* unpassivated a-HfO₂, recoil ejection of O from the surface, single recoil event of 11.48 eV, O knocked outward at 0° to the surface normal, starting 2.20 Å below the highest atom, 4 O-Hf bonds to the substrate, 1.19 nm² supercell at 0 K: r2SCAN molecular dynamics (remark: a learned potential made the glass) instantaneous restoring force experienced by O at time 48.05 fs 1.01 eV/Å, instantaneous restoring force experienced by O at time 61.43 fs 0.48 eV/Å, instantaneous restoring force experienced by O at time 73.87 fs 0.27 eV/Å